Computed values

α-Al2O3 (R-3c), Y on Al's site next to interstitial H, charge 0, spin 1/2, about C1 symmetry
functional: hybrid DFT (HSE06)
remark: this charge is never the stable one
total spin-up minus spin-down population of the Al atoms: 0.02 electrons
total spin-up minus spin-down population of the H atoms: 0.66 electrons
total spin-up minus spin-down population of the O atoms: 0.32 electrons
total spin-up minus spin-down population of the Y atoms: 0.00 electrons

wurtzite AlN (P63mc), Ge on Al's site next to Zn on Al's site, charge +1, spin 1/2, about C1 symmetry
functional: PBEsol on HSE06 geometries
total spin-up minus spin-down population of the Al atoms: 0.02 electrons
total spin-up minus spin-down population of the Ge atoms: 0.00 electrons
total spin-up minus spin-down population of the N atoms: 0.92 electrons
total spin-up minus spin-down population of the Zn atoms: 0.06 electrons